Calculated properties

Within RPBE, one Co atom adsorbed on two Pd monolayers grown pseudomorphically on Ru(0001) (remark: not checked against measurements; the added element's arrangement is assumed) is found to have a lowest hopping diffusion barrier of 0.104 eV. Within HSE06-D3(BJ)//r²SCAN+rVV10, the etch step (*Si)SiF3 + Br(g) → *Si• + SiBrF3(g) (Br• breaking the last Si-Si back bond; once the site has reacted with 2 F2) on (2×1)-reconstructed Si(100) carrying one F on every dimer atom (surface area of 1.18 nm² per cell) (remark: not checked against measurements; its electronic state is in doubt; without the halogen atom's spin-orbit coupling) is found to have a ΔE from separated reactants to adsorbed products, prior to desorption of -2.19 eV. Within RPBE, VAl3 (I4/mmm) (D022 structure, in shear on (001) along [010], other stresses relaxed) (remark: past the first instability in r2SCAN) is found to have a true shear stress τ at γ = 24.5% of 15.7 GPa, a true shear stress τ at γ = 26.4% of 15.9 GPa, a true shear stress τ at γ = 28% of 15.8 GPa, a true shear stress τ at γ = 28.9% of 15.5 GPa and a true shear stress τ at γ = 29.8% of 15.1 GPa. Within HSE06 on r²SCAN geometries, an O atom (bonded to 1 Ga and 2 Zn; 3.11 Å from the defect) at an O vacancy (charge 0; the missing O was bonded to 3 Ga; nearest metals Ga at 1.5 Å, Ga at 1.7 Å, Ga at 2.9 Å, Ga at 3.0 Å and Zn at 3.5 Å) in a-GaZnO (Ga:Zn = 5:1) (remark: such values missed their lab check; a learned potential made the glass; the sign means little, as η is near 1) is found to have a ¹⁷O quadrupolar coupling constant C_Q of -5.63 MHz. Within PBE0-D3(BJ) on r²SCAN+rVV10 geometries, the reaction Si-C + CH3OH → Si-OCH3 + H-C of one molecule with one Si-C bond in amorphous SiOC (9 at.% C, no H, modeled as Si42C10O64) (at a single Si–C bond (length 1.97 Å) picked for a low-lying product, the Si attacked having 3 O and 1 C bonded and the C leaving having 4 Si, angled 100°, 110° and 111° to the bond) (remark: the glass is a bond-switching model; the highest of 3 saddles; the H passes by way of another atom; a higher saddle may lie on the way) is found to have a calculated Eg (Γ point, TS) of 6.64 eV. Within RPBE//rev-vdW-DF2, MoCp2Cl2 adsorbed on Mo(110) precovered with 24.0 B per nm² (in-plane cell area 1.75 nm²) (remark: the same calculation in rev-vdW-DF2 missed its lab check on clean surfaces; an adsorbed state may be short-lived; it may split as it lands; the search may have missed a lower arrangement of the layer; the clean surface was searched harder than the layer; it binds differently on the clean surface) is found to have an adsorption energy difference from the bare surface (positive if weaker) of 0.27 eV. Within ωB97M-V/C-PCM//B3LYP-D4, Si-O bond cleavage in Si(OH)3-OH by HF in aqueous solution (6 additional explicit water molecules, 1 M etchant, associative mechanism) (remark: this method missed its lab check) is found to have a Gibbs free energy of the reactant complex relative to the separated reactants at 25 °C of 15.1 kJ/mol, a free energy of the Si–F bond-forming transition state TS1 relative to the isolated reactants at 25 °C of 62.9 kJ/mol, a Gibbs energy change from the separated reactants to the first intermediate (adduct) at 25 °C of 44.1 kJ/mol, a second-intermediate free energy referenced to the free reactants (adduct, 25 °C) of 21.4 kJ/mol, a G(TS3, Si-O breaking) − ΣG(isolated reactants) at 25 °C of 27.9 kJ/mol and a ΔGPC relative to isolated reactants (T = 25 °C) of -5.1 kJ/mol. An O atom (bonded to 2 In, 1 Ga and 1 Zn at 1.98 to 2.11 Å) in amorphous phase of In-Ga-Zn-O with 2:1:1 cation stoichiometry (no defects, quench #8) was studied in r²SCAN with semicore states (remark: such values missed their lab check; a learned potential made the glass), where its ¹⁷O quadrupolar coupling constant C_Q equals 1.82 MHz. Within ωB97M-V/SMD//B3LYP-D4, Zn-O bond cleavage of the Zn(OH)(H2O)2-OZn(OH)(H2O)2 cluster for an oxide of In, Ga, Zn or Sn such as IGZO or ITO, by oxalic acid in aqueous solution (explicit solvation by 3 further H2O, 1 mol dm⁻³ etchant, mechanism in which the metal first coordinates the new ligand) (remark: this method missed its lab check; includes the metal's uptake of water; the metal may hold too few waters; forms with a further bridge, which can be much lower, were left out) is found to have a Gibbs free energy of the reactant complex relative to the separated reactants at 25 °C of -83.8 kJ/mol, a free energy of the Zn–O bond-forming transition state TS1 relative to the isolated reactants at 25 °C of -79.4 kJ/mol and a G(first intermediate) − G(separated reactants) at 25 °C (intermediate with the bond intact and a new non-water group on the metal) of -93.3 kJ/mol. Within r²SCAN on r²SCAN+rVV10 geometries, a free-standing (101) film of 8 cation layers cut from polar orthorhombic (Pca21) Hf0.5Zr0.5O2 (polar axis c, Hf and Zr in alternate planes, with 1 × (O replaced by 2 Cl) on each face per 37 Å² cell) (remark: not checked against measurements; it may have no barrier to the lower form; only metastable) is found to have an electron potential energy in vacuum outside the positive polar surface minus that outside the negative one of -1.80 eV. Within DFT-r2SCAN, substitution of Si by Ta at the coincidence interface formed by the Si-terminated (111) surface of CoSi2 and the N-terminated (0001) surface of WC-type TaN (area per solute 0.86 nm², supercell with 7:12 surface cells, rotation angle 10.9°, in-plane strains in TaN of -2.2% and -2.2%) (remark: this method missed its lab check; an idealized interface, with no sites tried inside the TaN; a lower structure may exist; the clean interface may be only metastable; the conductor would break within itself first; the fracture surfaces are metastable) is found to have a Rice-Wang change in work of separation per solute atom, solute on the CoSi2 fracture surface (negative if embrittling) of 1.32 eV and a solute effect on work of separation, ΔW_sep per unit area, solute on the CoSi2 cleavage surface of 0.25 J/m^2. Within DFT-r2SCAN, the point defect Ag_{In} in InAl3P4 (P-43m) (alloy with ordered site occupancies) (remark: this charge state isn't settled) is found to have a silver Bader net charge at a total defect charge of +1 of 0.21 e and a silver Bader net charge at a total defect charge of 0 of 0.19 e. Within DD-r²SCAN + one-dimensional multiphonon theory with HSE06 coupling, the point defect Ir_{Si} in zinc-blende SiGe (ordered alloy, total magnetic moment 0 μB for q = +1 and 1 μB for q = 0) (remark: other routes probably dominate; such values missed their lab check badly, and real capture can be far faster) is found to have a direct multiphonon hole capture cross-section at room temperature, charge state 0 of 2.1e-20 cm². The (0001) surface plane of hafnium disulfide (HfS2) (P-3m1) (1T polytype, sulfur-terminated on both sides, 17.6 Å slab relaxed in a 1×1 cell, cut across a 3.00 Å interplanar gap) was studied in r²SCAN+rVV10 (remark: may be a surface state), where its ionization potential (IP) of the highest occupied state equals 6.70 eV. Within r²SCAN+rVV10, a supported 2-atom Zn cluster on hydroxylated m-HfO2(-111) bearing 2.3 terminal and 2.3 bridging OH groups per square nanometre (most favorable stacked or standing-up configuration) (remark: the heaped form may be barely stable, or a saddle) is found to have a shortest intracluster Zn–Zn distance of 2.74 Å, a nearest-neighbor distance to a surface O atom of 2.93 Å, a total Bader charge of the cluster of 0.12 e, a ms of the cluster (Hirshfeld, net) of 0.0 μ_B and a cluster adhesion energy referenced to the unrelaxed gas-phase cluster in its supported shape (positive means bound) of 0.49 eV. Within PBE0-D3(BJ)/SMD//B3LYP-D4, the aqueous cleavage of the Zr-O bond of Zr(OH)3-OZr(OH)3 (a cluster model of ZrO2) by acid hydrolysis with H3O⁺ (2 further explicit waters, etchant at 1 mol/L, hydrolysis) (remark: this method missed its lab check; the metal has fewer neighbors than in many solids, so may react far more easily than its film; the metal may hold too few waters; ωB97M-V's barriers on metals are below measured ones; forms with a further bridge, which can be much lower, were left out) is found to have a maximum Gibbs energy rise from the reactants or any minimum to a later transition state at 25 °C of 39.4 kJ/mol and a decadic logarithm of the Eyring–Polanyi rate per bond in s⁻¹ at 25 °C with etchant at 1 mol dm⁻³ of 5.9. Within ωB97M-V/SMD//B3LYP-D4, the aqueous cleavage of the Ta-O bond of TaO(OH)2-OTaO(OH)2 (a cluster model of Ta2O5) by HF2⁻ (2 further explicit waters, etchant at 1 mol/L, a path on which the metal first binds the new group) (remark: this method missed its lab check; includes the metal's uptake of water; the metal may hold too few waters; forms with a further bridge, which can be much lower, were left out) is found to have a relative electronic energy of the product complex (separated reactants set to zero) of -177.9 kJ/mol. The reaction Hf* + F* + HNMe2(g) → Hf(NMe2)* + HF(g) at a top Hf atom (originally bonded to 6 F) on HfF4(-111) (1.78 nm² cell) was studied in rev-vdW-DF2//r²SCAN+rVV10 (remark: not checked against measurements), where its ligand uptake energy (negative = exothermic) equals 0.73 eV. Within HSE06 on r²SCAN geometries, F on N's site at the threading screw (c-type) dislocation in GaN (P63mc) (Burgers vector [0001], line along [0001], lowest core structure found, one defect per 10.4 Å of line) (remark: the same calculation in r2SCAN missed its lab check in Si) is found to have a defect–dislocation binding energy for q = +2, positive for attraction of 2.34 eV and a defect–dislocation binding energy for q = 0, positive for attraction of 4.34 eV. Within DFT-r2SCAN, a Ga atom (neighbours O at 1.84, 1.88, 1.95 and 1.97 Å; H at 1.80 Å; nearest metal Ga at 2.76 Å; 1.8 Å from the defect) at interstitial H (charge -1; as H on metal; nearest metals Ga at 1.8 Å, In at 2.0 Å, In at 2.1 Å, Ga at 3.0 Å and Ga at 3.6 Å) in a-InGaO (In:Ga = 1:2) (remark: not checked against measurements; a learned potential made the glass; usually not the lowest form at this charge; without the cell's charged background, about 0.2 eV higher per unit of positive charge; with the core hole its sign may differ) is found to have an initial-state Ga 1s core-level binding energy shift relative to the Ga average in the defect-free film of 0.20 eV and an initial-state Ga 1s core-level binding energy shift relative to the same atom in the defect-free structure of 0.02 eV. Within r²SCAN ΔSCF on HSE06 geometries, a Hf atom (bonded to 5 O at 1.98 to 2.26 Å and 1 Hf at 3.23 Å; 1.8 Å from the defect's centre; 1.6 Å into the monoclinic HfO2 from the interface) at an O vacancy (charge 0; 0.8 Å into the monoclinic HfO2 from the interface) in a stack of m-HfO2(001) on a-SiO2 (remark: atoms' shifts narrowly missed their lab check; one small model of the interface; the frozen core made Hf's shifts 21% too large in test molecules) is found to have a Hf 4f core-level shift (CLS) referenced to the mean binding energy within the m-HfO2 in the absence of the defect of -0.44 eV. Within DFT-r2SCAN, Pca2₁ HfO2 with 12.5% Sc on cation sites, compensated by vacancies on 3.12% of O sites (on a (111) polar-phase template at 0% epitaxial strain, in its own energetically favored orientation, one Hf28Sc4O62 quasirandom configuration) (remark: not checked against measurements) is found to have a calculated bandgap energy (counting any defect levels) of 4.36 eV. An In atom (bonded to 5 O and 1 H; to 6 O without the defect; 2.08 Å from the defect) at an O vacancy with one H 3.5 Å away (charge -1; as H on metal; the missing O was bonded to 3 In and 1 Zn; the metals nearest to the vacant site are Zn at 1.5 Å, Zn at 1.7 Å, Zn at 1.8 Å, Zn at 2.4 Å and Zn at 3.2 Å) in InGaZnO4 in the amorphous state was studied in DFT-r2SCAN (remark: such values missed their lab check, which had only other elements; a learned potential made the glass; metals trap two of the electrons, and in HSE06 such forms are almost never as stable as charge +1; includes a lasting rearrangement of the glass), where its quadrupole coupling constant C_Q of ¹¹⁵In equals 144 MHz and its electric field gradient asymmetry parameter equals 0.73. Within HSE06-D3(BJ)//r²SCAN+rVV10, the reaction Ga(C2H5)3(g) → Ga(C2H5)2* + C2H5* (dissociative adsorption) at the two atoms of one dimer (bare Ge and bare Ge) on H-terminated Ge(001)-(2×1) except at the reaction site (A = 2.56 nm² per surface cell) (remark: r2SCAN+rVV10 missed its lab check on barriers) is found to have a surface reaction barrier from the adsorbed reactant, E_act of 0.59 eV, a transition-state energy relative to the separated reactants of -0.53 eV, an Ea,rev of 2.16 eV and an overall activation energy, largest rise from any state to a later one of 0.59 eV. Within r²SCAN+rVV10, Pca2₁ ZrO2 with 12.5% Al on cation sites, compensated by vacancies on 3.12% of O sites (on a (001) polar-phase template at +2% epitaxial strain, in its own energetically favored orientation, one Zr28Al4O62 quasirandom configuration) (remark: the best-oriented polar phase is strongly distorted) is found to have a unit-cell volume per cation site of 34.07 Å^3 and an average biaxial film stress σf (compressive negative) of 4.5 GPa. The point defect Ga_{Hf} in hafnium nitride (HfN) (Fm-3m) (chemical-potential range limited by precipitation of the pure elements or by vacancies forming spontaneously, without other compounds as competing phases) was studied in PBEsol on r²SCAN geometries (remark: not checked against measurements), where its defect formation energy of dissolved Ga, Hf-rich chemical potentials, bulk Ga reference equals 4.04 eV and its defect formation energy of dissolved Ga, N-rich chemical potentials, bulk Ga reference equals 2.14 eV. dissociation of adsorbed Al(CH3)3Br into adsorbed Al(CH3)2Br and CH3 on the Al-terminated (110) surface of D0₂₃ ZrAl3 was studied in RPBE//rev-vdW-DF2 (remark: further bonds break past the saddle), where its ETS − EIS, with the adsorbed reactant as initial state equals 0.35 eV. Within optB86b-vdW on r²SCAN geometries, rhodium impurity atoms dissolved in ditantalum nitride (Ta2N) (P-31m) (chemical-potential range limited by precipitation of the pure elements or by vacancies forming spontaneously, without other compounds as competing phases) (remark: the same calculation in r2SCAN missed its lab check) is found to have a Ta-rich equilibrium activation enthalpy of diffusion via V_Ta, with its most stable site as the zero of energy of 5.43 eV and an equilibrium activation energy for diffusion by the Ta vacancy mechanism, relative to its most stable site (N-rich limit) of 3.89 eV. Within PBE0-D3(BJ)//ωB97X-D3(BJ), the gas-phase reaction of Ta(N(CH3)2)5 with SiH2Cl2 to form Ta(N(CH3)2)4(SiHCl2) and HN(CH3)2 (remark: not checked against measurements) is found to have a TS enthalpy at 298 K relative to separated reactants (singlet pathway, step 2 of 2) of 74.4 kJ/mol. a short-circuited WN(0001)/Ga0.67Sc0.33N(0001)/WN(0001) capacitor with a wurtzite film and W-terminated electrodes (8 cation planes thick, ordered alloy with zigzag chains of the rarer cation, NiAs-type WN strained to fit the film, single domain, planes counted from the interface that the polarization points away from) was studied in r²SCAN+rVV10 (remark: not checked against measurements; an interface reacted), where its plane-resolved DOS at E = EF in cation plane no. 7 equals 0.014 per eV per cation and its plane-resolved DOS at E = EF in cation plane no. 8 equals 0.083 per eV per cation. Within spin-polarized r²SCAN+rVV10 on geometries relaxed without spin, a wurtzite AlN(0001) capacitor with shorted TiC(110) electrodes (film with 8 cation planes, rocksalt TiC coherently strained to it, no domain walls) (remark: the same calculation in r2SCAN+rVV10 missed its lab check; an electrode reconstructed; an interface reacted; includes any change in the interface's bonding) is found to have a change in electron Schottky barrier height on polarization reversal (P away from minus toward the electrode) of 0.37 eV. Within r²SCAN+rVV10//rev-vdW-DF2, H_ad on the Al-terminated Al3Ti(110) slab already bearing 3.6 N(CH3)2 adsorbates per nm² (in-plane cell area 1.4 nm²) (remark: the same calculation in rev-vdW-DF2 missed its lab check on clean surfaces) is found to have a ΔE_form, H2(g) reference of -0.40 eV and an adsorption energy difference from the bare surface (positive if weaker) of -0.22 eV.